SrSc₅Al₃ [P6₃/mcm, hexagonal] by DFT (r2SCAN) → ⟨q_Bader⟩(Sr) 1.01 e, ⟨q_Bader⟩(Sc) 1.20 e, ⟨q_Bader⟩(Al) -2.34 e
Cs₂NpBr₆ [Fm3̄m, cubic] by r2SCAN+U → ⟨q_Bader⟩(Cs) 0.88 e, ⟨q_Bader⟩(Np) 2.15 e, ⟨q_Bader⟩(Br) -0.65 e
SrF [P4/nmm, tetragonal] by r2SCAN+rVV10 → ⟨q_Bader⟩(Sr) 0.91 e, ⟨q_Bader⟩(F) -0.90 e
SrCa₃Cu [P2₁/m, monoclinic] by DFT (r2SCAN) → ⟨q_Bader⟩(Sr) 0.64 e, ⟨q_Bader⟩(Cu) -1.80 e